Computed values

Formula & Symmetry & Case & Theory & Result \\
\hline
Sr$_3$Ca$_3$Zn$_2$ & No. 47 & 1/1 SL & DFT-r2SCAN & N(E) within ~0.4 eV of E$_F$ 0.903 states/eV per atom \\
LiIr$_2$Si & No. 225 & - & DFT-r2SCAN & N(E) within ~0.4 eV of E$_F$ 0.266 states/eV per atom; Voigt–Reuss–Hill shear modulus 141.0 GPa; VRH-averaged elastic modulus E 356.9 GPa; C$_{11}$ 480.3 GPa; C$_{12}$ 140.1 GPa; C$_{44}$ 124.4 GPa \\